First-principles data

monoclinic C4Hf2Ti3 (C2/m, #12), (201) surface by DFT (r2SCAN) -> WF 3.5 eV
monoclinic FO4PSn2 (P2_1/c, #14) by r2SCAN+rVV10 -> volume per atom 16 Å³/atom
B1 AsSc by r2SCAN+rVV10 -> bulk elastic modulus 94 GPa
rhombohedral Cr3S8Sn (R-3m, #166) by DFT (r2SCAN) -> density ρ 3.69 g/cm^3, energy above the lowest-energy combination of other phases 138 meV/atom, cohesive energy of the solid 3.73 eV atom⁻¹, DOS at EF 0.56 per eV per atom